Simulation summary

bare (110) surface of RuO$_{2}$, ordered monolayer of the sulfonic acid C4H10O3S (R-SO3H → RSO3* + H*, R = butyl, H* on a surface anion), packing density 5.1 molecules/nm², 2 per supercell | rev-vdW-DF2 (remark: this kind of calculation missed its lab check; r2SCAN+rVV10's magnetism here may be an artefact; not every molecule is bonded to the surface; without spin, though the layer may be magnetic) | height of the monolayer's topmost atom above that of the uncoated surface, excluding hydrogen atoms: 7.3 angstrom
unmodified tantalum (110), ordered monolayer of the phosphonic acid C6H2F5O3P (R-PO(OH)2 → RPO3H* + ½ H2, R = pentafluorophenyl), packing density 3.72 molecules/nm², 2 per supercell | rev-vdW-DF2 (remark: this kind of calculation missed its lab check) | height of the monolayer's topmost atom above that of the uncoated surface, excluding hydrogen atoms: 8.5 angstrom
pristine (110) surface of rutile TiO$_{2}$, ordered monolayer of the carboxylic acid C13H26O2 (R-COOH → RCOO* + H*, R = dodecyl, H* on a surface anion), packing density 5.23 molecules/nm², 2 per supercell | rev-vdW-DF2 (remark: this kind of calculation missed its lab check; sensitive to the slab's thickness; not every molecule is bonded to the surface; protons moved, so the layer isn't quite the equation's product) | height of the monolayer's topmost atom above that of the uncoated surface, excluding hydrogen atoms: 16.0 angstrom
bare β-Ga2O3(010), ordered monolayer of the thiol C18H38S (R-SH → RS* + H*, R = octadecyl, H* on a surface anion), 4.37 molecules per nm², 3 per cell | rev-vdW-DF2 (remark: this kind of calculation missed its lab check) | height of the monolayer's topmost atom above that of the uncoated surface, excluding hydrogen atoms: 19.9 angstrom
unmodified rhodium (111), ordered monolayer of the carboxylic acid C8H8O2 (R-COOH → RCOO* + ½ H2, R = benzyl), packing density 4.6 molecules/nm², 2 per supercell | rev-vdW-DF2 (remark: this kind of calculation missed its lab check) | height of the monolayer's topmost atom above that of the uncoated surface, excluding hydrogen atoms: 7.5 angstrom